Simulation summary

Q: What does ωB97M-V/C-PCM//B3LYP-D4 give for the Si-N bond-breaking reaction between the SiON model cluster Si(OSiH3)2(NH2)-NHSiH3 and water in aqueous solution (extra explicit H2O: 3, medium: pure water, path: associative, not the lowest found) (remark: this method missed its lab check; ωB97M-V's Si-N barriers are far below those from measured etch rates)?
A: The maximum Gibbs energy rise from the reactants or any minimum to a later transition state at 25 °C is 95.9 kJ mol⁻¹.

Q: What does HSE06 on r²SCAN geometries give for an O atom (bonded to 1 In and 3 Zn; 3.11 Å from the defect) at an O vacancy holding one H (charge +1; as H on metal; the missing O was bonded to 2 In and 2 Zn; nearest metals Zn at 2.0 Å, In at 2.3 Å, Zn at 2.4 Å, In at 2.5 Å and Zn at 2.9 Å) in a-In–Ga–Zn–O with cation ratio In:Ga:Zn = 5:1:6 (remark: such values missed their lab check; a learned potential made the glass)?
A: The ¹⁷O quadrupole coupling C_Q (eQV_zz/h) is 2.05 MHz.

Q: What does rev-vdW-DF2//r²SCAN+rVV10 give for the etch step CHF3(g) → CF2 (near the surface, with no covalent bond to it) + F (on 1 Ti) + H (on 1 O) (CHF3 breaking its C-F bond) on adsorbate-free anatase TiO2(001) (lateral cell area of 1.28 nm²) (remark: not checked against measurements; a higher saddle may lie on the way; the saddle covers only a later part of the step)?
A: The activation barrier relative to the adsorbed state is 0.59 eV, the transition-state energy relative to the separated reactants is 0.21 eV and the Ea,overall (largest rise from any state to a later one) is 0.59 eV.

Task: estimate the PBE0-D3(BJ)/SMD//B3LYP-D4 result for the aqueous cleavage of the Si-Si bond of SiH(SiH3)F-SiH3 (a cluster model of silicon) by OH⁻ (3 further explicit waters, etchant at 1 mol/L, associative path) (remark: this method missed its lab check; in ωB97M-V/SMD it lies below a neighboring minimum, so is no barrier from that side).
Answer: relative Gibbs free energy of TS1 (Si-O bond forming and 2 H transfers, 25 °C, separated reactants set to zero) 32.2 kJ mol⁻¹ and ΔG(separated reactants → H-transfer TS3) at 25 °C -2.9 kJ mol⁻¹

Q: What does ωB97M-V//ωB97X-D3(BJ) give for gaseous BClI2 (name: chlorodiiodoborane)?
A: The B 2p character of the added electron's orbital in the geometry-optimised anion is 39 %, the I 5p character of the added electron's orbital in the geometry-optimised anion is 23 %, the B 2s character of the added electron's orbital in the geometry-optimised anion is 16 %, the Cl 3p character of the added electron's orbital in the geometry-optimised anion is 9 %, the excess-electron MO fraction outside the free atoms' occupied AO shells (optimized anion) is 13 % and the root-mean-square (RMS) radius of the orbital occupied by the extra electron in the geometry-optimized anion is 2.1 Å.

Q: What does rev-vdW-DF2//r²SCAN+rVV10 give for the removal of one surface atom as CuCl(g) on initially bare Cu(100), after adsorbing 11.8 Cl per nm² (1.01 nm² cell) (remark: not checked against measurements; a rebuilt layer, which a real surface needn't reach; an upper bound)?
A: The lowest removal energy found among the sites, with any ligands supplied by the surface is 2.63 eV.

Q: What does PBEsol give for Al-doped, O-deficient tetragonal HfO2 (P42/nmc) with Al on 12.5% of cation sites and compensating vacancies on 3.12% of O sites (σ = 0, single SQS configuration, Hf28Al4O62) (remark: not checked against measurements; the tetragonal cell is distorted, and is tetragonal only on average)?
A: The pseudocubic short-axis length is 5.025 Å, the intermediate edge length of the pseudocubic cell is 5.051 Å and the longest pseudocubic lattice constant is 5.166 Å.

Q: What does r²SCAN on r²SCAN+rVV10 geometries give for a free-standing (001) film of 8 cation layers cut from monoclinic (P21/c) Hf0.5Zr0.5O2 (Hf and Zr in alternate planes, in-plane lattice relaxed, with areas as cut, bare) (remark: not checked against measurements)?
A: The specific surface energy (mean of both faces) is 1.53 J/m^2, the total energy relative to the bulk m-phase (P21/c) is 318.9 meV per cation, the total energy of the corresponding bulk phase relative to the bulk m-phase (P21/c) is 0.3 meV per cation and the absolute difference in E_vac between the top and bottom surfaces is 0.18 eV.

Task: estimate the r²SCAN+rVV10 result for the etch step (*Si)SiF3 + HF(g) + HF(g) → *SiH + HF(g) + SiF4(g) (HF breaking the last Si-Si back bond, with a second HF as the proton's relay; once the site has reacted with 2 HF) on Si(110), with one H on each top Si atom (1.25 nm² cell) (remark: may include the relief of strain in an etched pit).
Answer: change in perpendicular dipole moment per cell from the starting surface to the end of the step (positive towards the vacuum, any evolved gas removed) 0.16 e Å

Task: estimate the r²SCAN with semicore states result for an In atom (bonded to 5 O at 2.07 to 2.26 Å) in a-In–Ga–Zn–O with cation ratio In:Ga:Zn = 1:1:2 (non-defective cell, melt-quench realization 6) (remark: such values missed their lab check, which had only other elements; a learned potential made the glass).
Answer: ¹¹⁵In quadrupole coupling C_Q (eQV_zz/h) 252 MHz

Task: estimate the B3LYP-D4/C-PCM result for the third transition state in the aqueous cleavage of the Si-Ge bond of SiH2(GeH3)-GeH3 (a cluster model of SiGe) by OH⁻ with N(CH3)4⁺ (3 further explicit waters, etchant at 1 mol/L, its parts already together, associative path; at this point: H transfer).
Answer: length of the Si–Ge bond to the leaving group 4.148 Å and absolute value of the imaginary frequency 1348 cm^-1

Task: estimate the r2SCAN result for P on Si's site next to interstitial H in Si2N2O in Cmc21 (charge 0, C1 symmetry, local vibrational mode: the 3rd highest of 4, a bend or wag of H across its bond to P) (remark: may lie within the host's longitudinal optical band).
Answer: harmonic vibrational wavenumber 1278 cm^-1

Q: What does r²SCAN with semicore states give for an In atom (bonded to 5 O at 2.05 to 2.23 Å) in amorphous In-Ga oxide (In:Ga = 3:1) (defect-free, quenched sample 1) (remark: such values missed their lab check, which had only other elements; a learned potential made the glass; the sign means little, as η is near 1)?
A: The ¹¹⁵In quadrupole coupling C_Q (eQV_zz/h) is -147 MHz.

Q: What does r²SCAN-D4//ωB97X-D3(BJ) give for the gas-phase dissociative ionization e⁻ + RhMe(CO)3 → RhMe(CO)2 + CO⁺ + 2 e⁻ (remark: not checked against measurements)?
A: The minimum energy thermochemically required for the reaction at 0 K is 15.44 eV.

Task: estimate the r2SCAN result for an O atom (neighbours Ga at 1.85 Å (which has 4 O), In at 2.08 Å (5 O), In at 2.19 Å (4 O); 3.0 Å from the defect) at an O vacancy holding one H (charge 0; as H on metal; the missing O was bonded to 2 In and 1 Ga; nearest metals In at 1.9 Å, Ga at 2.0 Å, In at 2.2 Å, Zn at 3.9 Å and Zn at 3.9 Å) in amorphous InGaZnO4 of low density (5.53 g/cm³) (remark: not checked against measurements; a learned potential made the glass; this form is never the stable one in HSE06).
Answer: A_iso(¹⁷O) -65.8 MHz, ¹⁷O hyperfine tensor eigenvalue closest to zero -56.2 MHz, principal ¹⁷O hyperfine coupling constant of intermediate magnitude -56.3 MHz and principal value of A(¹⁷O) with the largest magnitude -85.0 MHz

Q: What does r2SCAN give for a Ge vacancy near the SiO2/Si0.75Ge0.25(001) interface (Si0.75Ge0.25 strained to Si) (z = 6.3 Å into Si0.75Ge0.25, with z = 0 at interface 1, site surrounded by 1 Ge and 3 Si nearest neighbours) (remark: one site in one model; a nearby site is lower; a lower state of another sort isn't counted; not converged with the cell's size; the same calculation in HSE06 missed its lab check)?
A: The Et − Ev (-1/-2), Si0.75Ge0.25 is 0.54 eV.